Simulation summary

According to DFT (PBE), NiO [Fm-3m] (remark: not the ground state) has a spin polarisation near the Fermi level of -12.36 % and a largest spin moment on one atom of 1.450 μB. As measured, it has an ordered moment of 2 μB (rock salt, for Ni).
At the PBE+U level, the (001) surface of ordered Zr$_{0.5}$Ti$_{0.5}$O$_2$ [P2/c] (t$_{film}$ = 5.1 Å) shows an ionization energy of 6.0 eV.
According to hybrid DFT (HSE06), the (001) surface of OsSbS [P21/c] (11.6 Å film) has a work function of 4.8 eV.
At the DFT (r2SCAN) level, a neutral H interstitial in B20 NiSi [P213] (32-atom cell, Si-rich) shows a defect formation energy of 1.7 eV.